At the r2SCAN meta-GGA level, the (11-2) surface of monoclinic Cr2 Ga1 O8 Rb1 in C2/m, No. 12 (terminated by O over O and 2 O, from the bulk band edges) shows an ionization potential (IP) of 8.1 eV.
According to HSE06 hybrid DFT, the (100) surface of HgCd7Te8 in F-43m (ending in half a plane of Cd over 4 Te, from the bulk band edges) has an ionization potential (IP) of 5.5 eV.
At the r2SCAN meta-GGA level, the (310) surface of filled skutterudite UFe4P12 (terminated by P over 2 P and 2 P, from the bulk band edges) shows an ionization potential (IP) of 4.9 eV.
According to HSE06 hybrid DFT, the (010) surface of monoclinic Rb4P2S6·6H2O in P21/c, No. 14 (terminated by 2 H (out of SH2) over O (out of RbO), Rb (out of RbO), S (out of SH2), Rb, H, HO, S, O, S, H, H, 2 P, H, H, S, O, S, HO, H, Rb, SH2, RbO, RbO, SH2 and Rb, from the bulk band edges) has an ionization potential (IP) of 5.8 eV.
According to HSE06 hybrid DFT, the (100) surface of orthorhombic Rb2 Se5 in P212121, No. 19 (terminated by a half-occupied layer of Se over Rb, from the bulk band edges) has an ionization potential (IP) of 4.9 eV.
At the r²SCAN+U level, the (22-1) surface of monoclinic Ag1 C2 Ni1 O6 in C2/c, No. 15 (terminated by O over O and 2 O, from the bulk band edges) shows an ionization potential (IP) of 6.6 eV.
At the HSE06 hybrid DFT level, the (11-1) surface of monoclinic Ag1 In1 S1 Se1 in Cc, No. 9 (terminated by S over In, from the bulk band edges) shows an ionization potential (IP) of 6.3 eV.
According to HSE06 hybrid DFT, the (110) surface of Cu2GaBS4 in I-4 (ending in CuBS2 over S, from the bulk band edges) has an ionization potential (IP) of 6.2 eV.
According to HSE06 hybrid DFT, the (11-2) surface of Cu3GaAl2Se6 in C2 (ending in 3 Cu over 3 Se, 3 Cu, 3 Se and 3 Al, from the bulk band edges) has an ionization potential (IP) of 5.7 eV.
According to r²SCAN+rVV10, the (010) surface of Mg2CdZn2Se5 in Imm2 (ending in MgSe over MgSe, from the bulk band edges) has an ionization potential (IP) of 5.9 eV.
At the r2SCAN meta-GGA level, the (0001) surface of hexagonal lithium decahydro-closo-decaborate in P6422, No. 181 (terminated by 2 H over Li, from the bulk band edges) shows an ionization potential (IP) of 7.0 eV.
According to HSE06 hybrid DFT, the (001) surface of monoclinic Cl1 Dy1 Mo1 O4 in C2/m, No. 12 (terminated by O over Mo, from the bulk band edges) (remark: 4f levels left out) has an ionization potential (IP) of 8.8 eV.
According to HSE06 hybrid DFT, the (010) surface of double perovskite Sr2ScNbO6 in P21/c, No. 14 (terminated by 2 O over Sr2ScNbO2, from the bulk band edges) has an ionization potential (IP) of 7.3 eV.
According to r2SCAN meta-GGA, the (010) surface of orthorhombic Nb2 O11 Te3 in P21212, No. 18 (terminated by O over Te, from the bulk band edges) has an ionization potential (IP) of 7.6 eV.
At the r2SCAN meta-GGA level, the (101) surface of CaMg3SiN4 in I41/a (ending in Mg over Mg (out of MgN), MgN, N (out of MgN) and CaMg, from the bulk band edges) shows an ionization potential (IP) of 3.4 eV.
According to HSE06 hybrid DFT, the (11-23) surface of huntite-type lanthanum scandium borate (terminated by 2 O over B, a half-occupied layer of Sc, a half-occupied layer of O, a half-occupied layer of O, Sc, a half-occupied layer of B, O, a half-occupied layer of O and O, from the bulk band edges) has an ionization potential (IP) of 7.5 eV.